DFT results

orthorhombic MnSn<sub>2</sub>SbO<sub>8</sub> (Cmmm) | r2SCAN+U and PBEsol+U | centre of the most intense infrared absorption band: 450 cm-1 | highest infrared intensity among the vibrational modes: 2699 km/mol | combined IR intensity of all vibrational modes: 10103 km/mol | ω<sub>LO</sub>,max: 762 cm-1
rhombohedral Cs<sub>2</sub>EuNb<sub>6</sub>Br<sub>18</sub> (R-3) | PBEsol+U | static dielectric constant: 8.0
Ba2CaWO6 (Fm-3m), electrons | r2SCAN + spin-orbit coupling | Seebeck coefficient S at T = 900 K and doping concentration 1e+18 cm⁻³: -748 μV/K | Seebeck coefficient S at T = 900 K and doping concentration 1e+19 cm⁻³: -550 μV/K | Seebeck coefficient S at T = 900 K and doping concentration 1e+20 cm⁻³: -353 μV/K | Seebeck coefficient S at T = 900 K and doping concentration 1e+21 cm⁻³: -166 μV/K
triclinic BaAlSi<sub>5</sub>O<sub>2</sub>N<sub>7</sub> (P1), for T = 600 K | r2SCAN | frequency ω at which the normalized cumulative κ<sub>L</sub> reaches 50%: 197 cm-1 | frequency ω at which the normalized cumulative κ<sub>L</sub> reaches 90%: 513 cm-1
monoclinic CaCoTeO<sub>6</sub> (C2) | r2SCAN+U and HSE06 (remark: signs depend on the cell's orientation) | e<sub>34</sub>: 0.05 C/m2 | e<sub>36</sub>: 0.01 C/m2
CuPt-ordered InGaAs<sub>2</sub> (R3m), p-type conduction | r2SCAN + spin-orbit coupling (remark: The undoped crystal's own electrons and holes change the coefficient by 10 μV/K or more up to 10¹⁸ per cm³ at 300 K, up to 10¹⁹ at 600 K and up to 10¹⁹ at 900 K, and the second set's often at heavier doping and lower temperature too. Those values, of which some even have their sign reversed, hang on the gap, and on giving electrons and holes the same relaxation time. r2SCAN usually makes a gap too narrow. HSE06 gives these bands a gap of 0.38 eV) | Seebeck coefficient S at T = 900 K and doping concentration 1e+18 cm⁻³: -62 μV/K | Seebeck coefficient S at T = 900 K and doping concentration 1e+19 cm⁻³: 102 μV/K | Seebeck coefficient S at T = 900 K and doping concentration 1e+20 cm⁻³: 226 μV/K | Seebeck coefficient S at T = 900 K and doping concentration 1e+21 cm⁻³: 101 μV/K
monoclinic CsMo<sub>2</sub>O<sub>2</sub>(PO<sub>4</sub>)(P<sub>2</sub>O<sub>7</sub>) (P2/c) | r2SCAN+U | maximum phonon frequency: 1256 cm-1 | highest zone-center longitudinal optical phonon frequency: 1256 cm-1
triclinic Mg<sub>3</sub>V<sub>4</sub>(PO<sub>4</sub>)<sub>6</sub> (P-1) | r2SCAN+U and HSE06 | high-frequency relative permittivity: 3.12 | ionic dielectric constant ε<sub>ion</sub>: 5.04 | n: 1.77 | refractive index anisotropy (Δn): 0.041 | sub-bandgap reflectance: 0.077 | electronic polarizability α<sub>e</sub>: 40.2 Å³ per formula unit
orthorhombic Al<sub>2</sub>Se<sub>3</sub> (Imm2), for T = 300 K | r2SCAN+rVV10 | frequency ω at which the normalized cumulative κ<sub>L</sub> reaches 50%: 56 cm-1 | frequency ω at which the normalized cumulative κ<sub>L</sub> reaches 90%: 119 cm-1
ω-Zr (P6/mmm), for T = 600 K | r2SCAN (remark: metallic, and in good metals electrons carry most of the heat; by r2SCAN, their part is 18 W/(m K) at 300 K; the lattice part leaves out scattering by electrons, so may be too high) | lattice thermal conductivity (k<sub>L</sub>): 5.6 W/m-K | isotopically pure lattice thermal conductivity: 5.8 W/m-K | κ<sub>L</sub> at 100 nm grain size: 4.6 W/m-K | phononic thermal diffusivity: 3.2 mm²/s | ρc_v: 1.77 MJ/(m³ K) | mode-heat-capacity-weighted average anharmonic linewidth as a percentage of frequency: 2.7
orthorhombic SrGa<sub>4</sub>O<sub>7</sub> (Pmn2<sub>1</sub>) | r2SCAN | vib. free energy (50 K): 67 meV/atom | vib. free energy (100 K): 64 meV/atom | vib. free energy (200 K): 53 meV/atom | vib. free energy (298 K): 34 meV/atom | vib. free energy (600 K): -60 meV/atom | vib. free energy (1000 K): -239 meV/atom
tetragonal MgGa<sub>2</sub>Se<sub>4</sub> (I-4) | r2SCAN (remark: signs depend on the cell's orientation) | SHG coefficient d<sub>14</sub>: 24.4 pm/V | SHG coefficient d<sub>31</sub>: -5.26 pm/V
Sc6MoO12 (R-3), electrons | r2SCAN + spin-orbit coupling (remark: The electrons are so heavy that they may hop rather than move in bands, which the calculation assumes) | Seebeck coefficient S at T = 600 K and doping concentration 1e+18 cm⁻³: -793 μV/K | Seebeck coefficient S at T = 600 K and doping concentration 1e+19 cm⁻³: -594 μV/K | Seebeck coefficient S at T = 600 K and doping concentration 1e+20 cm⁻³: -396 μV/K | Seebeck coefficient S at T = 600 K and doping concentration 1e+21 cm⁻³: -196 μV/K
monoclinic Ca<sub>2</sub>MnHfO<sub>6</sub> (P2<sub>1</sub>/c) | r2SCAN+U | Mn–O nearest-neighbor distance: 1.91 Å | Hf–O nearest-neighbor distance: 2.06 Å | Ca–O nearest-neighbor distance: 2.35 Å
LiCrSnS4 (Imma), at 300 K | r2SCAN | lattice thermal conductivity (k<sub>L</sub>): 10 W/m-K | isotopically pure lattice thermal conductivity: 11 W/m-K | κ<sub>L</sub> at 100 nm grain size: 5.0 W/m-K | phononic thermal diffusivity: 5.6 mm²/s | ρc_v: 1.84 MJ/(m³ K) | mode-heat-capacity-weighted average anharmonic linewidth as a percentage of frequency: 0.82
monoclinic CrSO<sub>4</sub>·3H<sub>2</sub>O (Cc) | r2SCAN+U and HSE06 (remark: signs depend on the cell's orientation) | e<sub>11</sub>: -0.03 C/m2 | e<sub>12</sub>: 0.10 C/m2 | e<sub>13</sub>: -0.09 C/m2 | e<sub>15</sub>: -0.08 C/m2 | e<sub>24</sub>: -0.03 C/m2 | e<sub>26</sub>: -0.03 C/m2
hexagonal Pt<sub>3</sub>In<sub>2</sub> (P6<sub>3</sub>/mmc) | r2SCAN | rms vibrational amplitude of platinum along a single axis at T = 298 K: 0.075 Å | rms vibrational amplitude of indium along a single axis at T = 298 K: 0.081 Å
orthorhombic Rb<sub>2</sub>CuVS<sub>4</sub> (Fddd) | r2SCAN+rVV10 | rms vibrational amplitude of rubidium along a single axis at T = 298 K: 0.150 Å | rms vibrational amplitude of copper along a single axis at T = 298 K: 0.132 Å | rms vibrational amplitude of vanadium along a single axis at T = 298 K: 0.107 Å | rms vibrational amplitude of sulfur along a single axis at T = 298 K: 0.132 Å
hexagonal BaPt (P6<sub>3</sub>/mmc) | PBEsol + spin-orbit coupling | electron-phonon resistivity at 300 K: 39.0 μΩ·cm
C10H14CuIS2 (C2/m), electrons | r2SCAN + spin-orbit coupling | Seebeck coefficient S at T = 900 K and doping concentration 1e+18 cm⁻³: -733 μV/K | Seebeck coefficient S at T = 900 K and doping concentration 1e+19 cm⁻³: -534 μV/K | Seebeck coefficient S at T = 900 K and doping concentration 1e+20 cm⁻³: -335 μV/K | Seebeck coefficient S at T = 900 K and doping concentration 1e+21 cm⁻³: -129 μV/K
monoclinic NbTe<sub>2</sub>, for T = 300 K | r2SCAN+rVV10 | cubic force at classical thermal amplitudes (% of harmonic): 16 | percentage contribution of four-phonon processes to the scattering of heat-carrying phonons: 6 | percent of lattice heat conduction due to interband phonon tunneling: 1
Sr2GaTaO6 (I4/m), electrons | HSE06 + spin-orbit coupling | Seebeck coefficient S at T = 900 K and doping concentration 1e+18 cm⁻³: -777 μV/K | Seebeck coefficient S at T = 900 K and doping concentration 1e+19 cm⁻³: -578 μV/K | Seebeck coefficient S at T = 900 K and doping concentration 1e+20 cm⁻³: -382 μV/K | Seebeck coefficient S at T = 900 K and doping concentration 1e+21 cm⁻³: -200 μV/K
Cu2InAlTe4 (I-42m) | r2SCAN + spin-orbit coupling (remark: The undoped crystal's own electrons and holes change the coefficient by 10 μV/K or more up to 10¹⁸ per cm³ at 600 K and up to 10¹⁹ at 900 K, and the second set's often at heavier doping and lower temperature too. Those values, of which some even have their sign reversed, hang on the gap, and on giving electrons and holes the same relaxation time. r2SCAN usually makes a gap too narrow. HSE06 gives these bands a gap of 1.00 eV) | Seebeck coefficient S<sub>a</sub> of the undoped material at 300 K: -420 μV/K | Seebeck coefficient S<sub>a</sub> of the undoped material at 600 K: -247 μV/K | Seebeck coefficient S<sub>a</sub> of the undoped material at 900 K: -182 μV/K | thermopower S (undoped, c direction, 300 K): -229 μV/K | thermopower S (undoped, c direction, 600 K): -108 μV/K | thermopower S (undoped, c direction, 900 K): -43 μV/K
ZrNBr (R-3m), at 300 K | r2SCAN+rVV10 | lattice thermal conductivity (k<sub>L</sub>): 13 W/m-K | isotopically pure lattice thermal conductivity: 14 W/m-K | κ<sub>L</sub> at 100 nm grain size: 8.4 W/m-K | phononic thermal diffusivity: 7.4 mm²/s | ρc_v: 1.82 MJ/(m³ K) | mode-heat-capacity-weighted average anharmonic linewidth as a percentage of frequency: 0.97